Computed values

Within BLYP, ordered Cs0.5K0.5ZnAs (space group No. 164) is found to have an E_f of -0.6 eV/atom. Si3As4 (space group P-43m) was studied in GW (G0W0@PBE), where its computed energy band gap equals 0.7 eV. Within r2SCAN+D3(BJ), C2H12F6N6Ti (space group No. 12) (under biaxial strain of -1.2% in the (001) plane) is found to have a strain energy of 0.681 meV per atom and a direction-averaged in-plane stress σip (positive for tension) of -0.940 GPa. Within r²SCAN, Ta2Cr (space group I4/mmm) is found to have a volume per atom of 16 Å3/atom. Within GGA-PBEsol, Li2NbVS4 (space group No. 187) is found to have an incompressibility of 88 GPa. Within HSE, Zr5TaRu8Ga2 (space group P2/m) (+0.8% biaxial strain in the (100) plane) is found to have a volume per atom of 16 Å3/atom. CoGeO2 (space group Cm) was studied in r2SCAN+rVV10 (remark: not the ground state), where its mass density equals 6.275 g/cm3, its mean nearest-neighbor separation equals 1.892 Å, its a-axis lattice constant equals 14.48 Å, its lattice constant b equals 2.816 Å, its unit-cell parameter c equals 4.247 Å and its lattice angle β of the conventional cell equals 90.02 deg. BaOsGeO6 (space group No. 149) (+2.4% shear deformation between [1-100] and [11-20]) was studied in HSE, where its computed lowest direct band-gap energy E_dir equals 1.572 eV, its strain energy equals 1.815 meV per atom and its σ_shear equals 1.464 GPa. Within HSE, HfO2 (space group No. 29) is found to have an a-axis lattice constant of 5.245 Å, a lattice constant b of 5.034 Å, a unit-cell parameter c of 5.061 Å, a mass density of 10.46 g/cm3, a mean nearest-neighbor separation of 2.062 Å and a shortest Hf–X distance (X in the first shell) of 2.035 Å. Experiment gives HfO2 (phase not stated) a density of 10.108 g/cm³ (X-ray diffraction). Within LDA, ScHf3Co8 (space group R3m) is found to have a density of states N(E) averaged over approximately EF ± 0.4 eV of 1.302 states/eV per atom. Within TASK, TaCl3Br (space group No. 12) is found to have a conduction-band effective mass of 2.47 mₑ. ordered NbMo2.5W2.5 (space group No. 13) (under biaxial strain of -0.5% in the (001) plane) was studied in CHGNet 0.3.0 (machine-learned potential), where its volume per atom equals 16 Å3/atom.